With HISS, we obtain for Ga-for-As substitution near the interface of pseudomorphic In₀.₅Ga₀.₅As on InP(001) (distance into In₀.₅Ga₀.₅As from interface 1: 3.8 Å, first coordination shell of 2 Ga and 2 In) (remark: one site in one model; shallow levels aren't counted) a charge state with minimum formation energy at the In₀.₅Ga₀.₅As VBM of 1 e and a stable charge state at the CBM of In₀.₅Ga₀.₅As of -1 e. With rev-vdW-DF2, we obtain for solid Fe(C14H14O2) (C14H14O2 has SMILES c1cc2[c-](c1)COCc1ccc[c-]1COC2) (P21/c phase, molecular solid, 8 formula units in each primitive cell) a ρ of 1.706 g cm⁻³ and a length of the unique-axis lattice vector of 11.841 angstrom. With DD-RSH-CAM, we obtain for Ru on Zr's site in ZrSiO4 [I41/amd] a shortest Ru–O bond length, q = +2 of 1.92 angstrom, a ruthenium displacement from the lattice site in the +2 charge state of 0.17 angstrom, a shortest Ru–O bond length, q = +1 of 1.94 angstrom, a ruthenium displacement from the lattice site in the +1 charge state of 0.36 angstrom, a shortest Ru–O bond length, q = 0 of 2.01 angstrom and a ruthenium displacement from the lattice site in the 0 charge state of 0.09 angstrom. With G0W0@ωB97X-D3(BJ)//ωB97X-D3(BJ), we obtain for gaseous Ti(OtBu)4 (name: tetrakis(tert-butoxo)titanium) (remark: not checked against measurements) an IE of occupied level 13, numbered from the top with degenerate levels merged of 15.2 eV, an IE of occupied level 14, numbered from the top with degenerate levels merged of 15.7 eV, an IE of occupied level 15, numbered from the top with degenerate levels merged of 18.0 eV, an IE of occupied level 16, numbered from the top with degenerate levels merged of 18.3 eV, an IE of occupied level 17, numbered from the top with degenerate levels merged of 22.3 eV and an IE of occupied level 18, numbered from the top with degenerate levels merged of 24.5 eV. Calculations on interstitial H near the interface of nitrided SiO2 on Si0.75Ge0.25(110) strained to Si (9.5 Å into the Si0.75Ge0.25 from interface 1, bonded to 2 Si at charge +1, bonded to 1 Si at charge -1) with r2SCAN meta-GGA (remark: one site in one model; the same calculation in HSE06 missed its lab check) yield an E(+1/-1) − E_V, with E_V of Si₀.₇₅Ge₀.₂₅ of 0.30 eV. Calculations on an O atom (bonded to 2 In and 2 Zn; to 3 In and 2 Zn without the defect; 3.63 Å from the defect) at an O vacancy holding one H (charge -1; as H on metal; the missing O was bonded to 3 In; nearest metals In at 1.8 Å, In at 2.1 Å, In at 2.7 Å, In at 3.5 Å and In at 3.6 Å) in amorphous oxide of In and Zn in the atomic ratio 2:1 with HSE06 on r2SCAN geometries (remark: such values missed their lab check; a learned potential made the glass; it may ionize in a larger cell; metals trap two of the electrons, and in HSE06 such forms are almost never as stable as charge +1; the sign means little, as η is near 1) yield a ¹⁷O quadrupolar coupling constant C_Q of 2.23 MHz. With PBEsol on HSE06 geometries, we obtain for an Os-for-Hf substitution (OsHf) in m-HfO₂ (charge +1, spin 3/2, about C1 symmetry, nucleus: O with 1 Os at 1.95 Å and 2 Hf at 2.19 to 2.22 Å, 1.95 Å from the atom with the most spin) an isotropic ¹⁷O HFCC of -1.29 MHz, a ¹⁷O anisotropic HFCC A_aniso (A∥ = A_iso + 2A_aniso) of -5.00 MHz, an e²qQ/h for ¹⁷O of -4.36 MHz and a net spin within the atom's Voronoi cell of 0.198 electrons. Calculations on the band of the Ga-O stretch of O bonded to Ga and Si (mixed with the symmetric Si-O stretch of O bonded to Ga and Si; the lower in wavenumber of 2 such; one mode per cell) at the reacting site after the step O-H* + O-SiMe2(NMe2)* → (O)2SiMe2* + HNMe2 (earlier: SiMe2(NMe2)2 binds at O-H and loses NMe2 as HNMe2) on amorphous InGaZnO4 with 6.9 OH per nm² (1.2 nm² cell) with DFT (PBEsol) (remark: such values missed their lab check in r2SCAN+rVV10; one small patch, and a learned potential made the glass; the product may have lower forms) yield a ν̃_harm of 508 cm^-1. Calculations on a pair made of a Sn-for-Ga substitution and a Mg-for-Ga substitution (SnGa–MgGa) in β-Ga₂O₃ [C2/m] (charge +1, spin 1/2, on the Ga site with 6 O at a mean 2.00 Å and the Ga site with 6 O at a mean 2.00 Å, about C1 symmetry, nucleus: Sn with 6 O at 1.99 to 2.11 Å, part of the defect, 4.82 Å from the atom with the most spin) with HSE06 hybrid DFT yield a net spin within the atom's Voronoi cell of 0.000 electrons. With r2SCAN+rVV10, we obtain for the band of the rock of CH3 bonded to three Ru (the higher in wavenumber of 2 such; one mode per cell) at the reacting site after the step GaMe3 → GaMe2* + Me* on pristine Ru(0001) (1.0 nm² supercell) (remark: not checked against measurements; the product may have lower forms) an absolute IR intensity A per cell (E-field perpendicular to the surface) of 0.0 km/mol. With HSE06 on r2SCAN geometries, we obtain for an O atom (bonded to 1 Ga and 2 Zn; 1.66 Å from the defect) at interstitial H (charge -1; as a hydroxyl; nearest metals Zn at 2.3 Å, Zn at 2.3 Å, Zn at 2.6 Å, Zn at 2.7 Å and In at 2.8 Å) in amorphous indium gallium zinc oxide with an atomic ratio of In:Ga:Zn = 1:3:6 (remark: such values missed their lab check; a learned potential made the glass; metals trap two of the electrons, and in HSE06 such forms are almost never as stable as charge +1) a ¹⁷O quadrupolar coupling constant C_Q of 4.84 MHz. With harmonic transition-state theory on rev-vdW-DF2, we obtain for the reaction Al(CH3CH(CH2)CH3)3* + NiCl2* → Al(CH3CH(CH2)CH3)3Cl* + NiCl* on Al-terminated Ni2Al3(10-11) (remark: this method missed its lab check on barriers; the barrier may be far too high, as the path may not begin at the reactant's lowest pose; only an estimate, as no saddle converged) a base-10 logarithm of the per-site forward rate constant in s⁻¹ at 200 °C and unit coverages of 6.7, a base-10 logarithm of the per-site forward rate constant in s⁻¹ at 300 °C and unit coverages of 7.7, a base-10 logarithm of the per-site forward rate constant in s⁻¹ at 400 °C and unit coverages of 8.4 and a common logarithm of the rate constant of the back reaction in s⁻¹ per site, at 300 °C and unit coverages of 7.5. Calculations on an extra Pd atom in amorphous W36Si14N50 (relaxed from the largest voids, mean over sites) with PBEsol on r2SCAN geometries (remark: the same calculation in r2SCAN missed its lab check; a learned potential made the glass; single hops understate the barrier to diffusion) yield a migration barrier of the lowest-energy single hop, relative to its starting site of 0.94 eV. With HSE06 hybrid DFT, we obtain for a pair made of the H interstitial and an Al-for-Ti substitution (Hᵢ–Al_Ti) in anatase TiO₂ [I4₁/amd] (charge +1, spin 1/2, about Cs symmetry, nucleus: H with 1 O at 0.98 Å, part of the defect, 3.83 Å from the atom with the most spin) (remark: a lower, rearranged state exists) a ¹H Fermi contact coupling of -0.41 MHz, a ¹H anisotropic hyperfine constant b (A∥ = a + 2b) of 1.20 MHz and a net spin within the atom's Voronoi cell of 0.000 electrons. With HSE06-D3(BJ)//r2SCAN+rVV10, we obtain for the etch step *ZnBr + HBr(g) → *ZnBr-Br + H (on 1 S), where Br is shared with Zn (HBr splitting its H-Br bond; once the site has reacted with 1 HBr) on bare zinc-blende ZnS(110) (surface unit cell of 1.22 nm²) (remark: not checked against measurements) an adsorption energy before reaction (negative if bound) of -0.93 eV and a ΔE_rxn (separated reactants → product) of -0.65 eV. With r2SCAN meta-GGA, we obtain for a Zn atom (bonded to 4 O at 1.94 to 2.03 Å) in amorphous oxide of In and Zn in the atomic ratio 1:1 (undefected host, quenched structure no. 6) (remark: such values missed their lab check; a learned potential made the glass) a QCC C_Q for Zn-67 of 13.4 MHz and an electric field gradient asymmetry parameter of 0.24. Calculations on the band of the umbrella of CH3 bonded to N (2 modes per cell) at the reacting site after the step SiMe3(NMe2) → SiMe3* + NMe2* on pristine Al(111) (1.1 nm² supercell) with DFT (PBEsol) (remark: such values missed their lab check in r2SCAN+rVV10; the product may have lower forms) yield an intensity-weighted average harmonic wavenumber of 1372 cm^-1. Calculations on SiH₂I₂(a) → SiH₂I(a) + I(a) on Ti₅Si₃(0001)-Si/Ti with r2SCAN+rVV10//rev-vdW-DF2 (remark: the same calculation in rev-vdW-DF2 missed its lab check; run without spin, with rev-vdW-DF2's change with spin added; the program warned about an electronic state; an adsorbate has partly split; it probably has a faster way to split) yield an activation energy from the adsorbed reactant of 0.32 eV. With HSE06 ΔSCF, we obtain for a Si atom (bonded to 1 H at 1.60 Å, 2 O at 1.67 to 1.75 Å and 2 Si at 2.32 to 2.38 Å; bonded to the added H; 0.5 Å into the Si from the Si/SiO2 interface at the channel's upper face) at interstitial H (charge -1; 0.9 Å into the Si from the Si/SiO2 interface at the channel's upper face) in a stack of HfO2/SiO2 on Si(001) (remark: atoms' shifts narrowly missed their lab check; one small model of the interface; the frozen core made Si's shifts 12% too large in test molecules) a Si 2p core-level binding-energy shift ΔE_B from the average peak position inside the pristine silicon of 0.61 eV. With r2SCAN ΔSCF on r2SCAN+rVV10 geometries, we obtain for an O atom (in CO2; bonded to C, and to Al of the surface) of reacted CO2 (turned into CH2NO2 (with NH2 from the slab, on Al)) on AlN(0001) with 0.75 ML NH₂ and 0.25 ML NH₃ together capping every top Al atom (surface coverage 1.00 nm⁻²) (remark: not checked against measurements; the slab has an unscreened polarization field; other products may be lower) an O 1s binding energy minus that of O bonded to C in gaseous CO₂ of -5.30 eV, an initial-state component of the O 1s binding energy shift with respect to O bound to C in gaseous CO₂ of -2.74 eV and an electronic relaxation part of the oxygen 1s XPS shift, referenced to O attached to C in CO₂ vapour of -2.56 eV. Calculations on an Os-for-Ga substitution (OsGa) in zinc-blende GaAs (lowest-energy structure taken separately for each charge) with HSE06 hybrid DFT (remark: the spin is unsure) yield a trap level E_t − E_v (0/-) of 1.21 eV, a rate of change with pressure of E_T − E_V for the (0/-1) level of 8 meV/GPa and a rate of change with pressure of E_C − E_T for the (0/-1) level of 109 meV/GPa. With TASK, we obtain for interstitial Si near the interface of Si4O5N2 on Si(001) (4.4 Å into the amorphous Si4O5N2 from interface 1, bonded to 1 N + 1 O at charge +2, bonded to 1 H + 1 N + 1 O + 1 Si at charge 0) (remark: one site in one model; one charge is only metastable; the defect moves or rebonds away from this site; the same calculation in HSE06 missed its lab check) a defect level (+2/0) above E_V of silicon of -1.75 eV and a defect level (+1/0) above E_V of silicon of -2.94 eV. With r2SCAN+rVV10, we obtain for a gain peak (mostly the O-H stretch of weakly hydrogen-bonded OH bonded to three La) in the infrared difference spectrum (after less before, reacting groups only, field normal to the surface, 20 cm-1 line width) of the step O-H* + O-HfCl3* → (O)2HfCl2* + HCl (earlier: HfCl4 binds at O-H and loses Cl as HCl) on hydroxylated hexagonal La₂O₃(0001) surface with 10.0 OH/nm² (1.2 nm² supercell) (remark: such values missed their lab check in r2SCAN+rVV10; one of several forms of this termination; the product may have lower forms) a ν̃_harm of 3782 cm^-1. Calculations on an O atom (bonded to 1 Al at 1.76 Å, 1 Zn at 2.00 Å and 1 In at 2.11 Å; 2.4 Å from the defect's centre; 1.8 Å into the amorphous InGa3Zn2O8 from the interface) at N on O's site with added H (charge +4; spin moment 2 μB; 0.4 Å into the amorphous InGa3Zn2O8 from the interface) in a stack of amorphous InGa₃Zn₂O₈ with an amorphous Al₂O₃ overlayer with r2SCAN ΔSCF on HSE06 geometries (remark: atoms' shifts narrowly missed their lab check; one small model of the interface; the mean of any spin-split line; includes a wider rearrangement of the stack; an unsure alignment) yield a ΔBE(O 1s) vs. the interior mean of defect-free amorphous InGa₃Zn₂O₈ of 0.05 eV. Calculations on a freestanding (001)-oriented ZrO₂ thin film 12 cation layers thick, cut from the ferroelectric orthorhombic Pca2_1 phase (polar along c, 1×2 lateral cell, O²⁻ excess on the positive face and equal deficit on the negative face, each 1 per 53 Å²) with PBEsol on r2SCAN+rVV10 geometries (remark: not checked against measurements; rough, as the bare film leaves this phase) yield a ΔE per added surface charge pair vs. the bare slab (ΔE < 0 is favorable) of 1.644 eV. Calculations on H on Sb's site in Al8SbAs7 [F-43m] (an ordered alloy, with the pure elements as reservoirs) with rev-vdW-DF2 with HSE06 band edges (remark: not checked against measurements) yield a defect formation enthalpy with the Fermi energy at midgap of 1.96 eV and a preferred defect charge q with the electron chemical potential at mid-gap of 0.00 e. With r2SCAN meta-GGA, we obtain for the 16 O atoms (those within 4 Å of the defect) at an O vacancy holding two H (charge 0; as two H on metals; the missing O was bonded to 2 Ga and 1 Zn; nearest metals Ga at 2.0 Å, Zn at 2.0 Å, Ga at 2.3 Å, Ga at 3.2 Å and Ga at 3.2 Å) in amorphous oxide of Ga and Zn in the atomic ratio 2:1 (remark: not checked against measurements; a learned potential made the glass) a mean initial-state O 1s core-level shift (CLS) in binding energy vs. the same atoms without the defect of 0.28 eV. With r2SCAN molecular dynamics, we obtain for the recoil ejection of H from the surface of β-Si₃N₄(0001) slab carrying 6.0 OH and 6.0 NH per square nanometer (one trajectory with 5.403 eV imparted along the outward normal to H lying 0.69 Å below the uppermost atom and held to the surface by 1 H-N bond, 1.50 nm² surface cell at 0 K) a maximum restoring force on the H atom of 4.76 eV/Å, a vertical rise Δz of H at maximum force of 0.62 angstrom, a polar emission angle as the H comes clear of the surface of 38 degrees, a lateral kinetic energy of the H atom as it clears the surface of 0.15 eV, a kinetic energy of the substrate when H clears the surface of 0.20 eV and a greatest atomic displacement in the substrate at the instant the recoiling H escapes of 0.20 angstrom. Calculations on a freestanding (001)-oriented tetragonal Hf₀.₅Zr₀.₅O₂ (P42/nmc) thin film with a thickness of 6 cation layers (indexed with a = 3.6 Å, b = 3.6 Å, c = 5.2 Å, alternating Hf/Zr planes, +1.5% in-plane biaxial strain, unpassivated) with one-shot HSE06 on r2SCAN+rVV10 orbitals and geometries (remark: not checked against measurements) yield an energy of the equally strained parent crystal relative to the unstrained bulk monoclinic (P21/c) phase of 157.1 meV per cation. With rev-vdW-DF2, we obtain for the reaction Si3H8* → SiH3SiHSiH3* + H* on Si-terminated NbSi2(10-12) precovered with 7.8 CH3 per nm² (1.53 nm² cell) (remark: the barrier may be too high, as the path starts above the reactants' lowest state; the surface itself rearranges; the layer rearranges into a higher form than its reference, and a lower one may exist; may include a further rebuilding of the surface) a r(Si···H) of the scissile bond in the transition structure of 1.70 angstrom, a ν_imag of the transition state (magnitude, slab frozen) of 111 cm^-1, a q_Bader(ads) at the TS of -0.24 e and a ZPVE correction to the forward barrier height of -0.02 eV. Calculations on gaseous SnCl4(PMe3) (name: tetrachloro(trimethylphosphine)tin) with binary-encounter-Bethe (BEB) theory on G0W0 levels//ωB97X-D3(BJ) (remark: not checked against measurements) yield a total electron-impact ionization cross section Q_ion(100 eV) of 29.1 Å², a total electron-impact ionization cross section Q_ion(200 eV) of 22.2 Å², a total electron-impact ionization cross section Q_ion(500 eV) of 12.6 Å² and a total electron-impact ionization cross section Q_ion(1000 eV) of 7.52 Å². Calculations on inward diffusion of H at the Mo/Si-terminated tetragonal MoSi₂(110) surface (H at 1.9 at./nm², from its strongest binding site up to 2.15 Å under the surface to its strongest 2.15 to 4.3 Å under it, uncorrected for tunneling) with RPBE + harmonic transition-state theory on rescaled rev-vdW-DF2 geometries and vibrations (remark: not checked against measurements) yield a log₁₀(k/s⁻¹) at 200 °C of 6.7, a log₁₀(k/s⁻¹) at 300 °C of 7.8 and a log₁₀(k/s⁻¹) at 400 °C of 8.6.